monoclinic HfO2 in P2_1/c, Ru_{Hf}, net magnetization 2 μB (q = 0), 1 μB (q = -1)
functional: HISS
remark: the host also self-traps holes; such values missed their lab check
vertical transition energy for radiative hole capture, initial charge state -1: 2.21 eV
vertical photoionization energy for hole emission from charge state 0: 4.06 eV

beta-Si3N4, Sb_{Si}, net magnetization 0 μB (q = +1), 1 μB (q = 0)
functional: HISS
remark: one charge is never the lowest (negative U); such values missed their lab check
vertical luminescence energy for conduction-band electron capture, initial defect charge +1: 1.20 eV
E_opt (vertical), electron photoionization to the conduction band from charge 0: 3.98 eV
vertical transition energy for radiative hole capture, initial charge state 0: 2.65 eV
vertical photoionization energy for hole emission from charge state +1: 5.43 eV

Si-I, Pt_{Si}-Ga_{Si} pair, net magnetization 0 μB (q = +1), 1 μB (q = 0)
functional: DD-r²SCAN
remark: such values missed their lab check
vertical luminescence energy for conduction-band electron capture, initial defect charge +1: 0.60 eV
E_opt (vertical), electron photoionization to the conduction band from charge 0: 0.86 eV
vertical transition energy for radiative hole capture, initial charge state 0: 0.29 eV
vertical photoionization energy for hole emission from charge state +1: 0.55 eV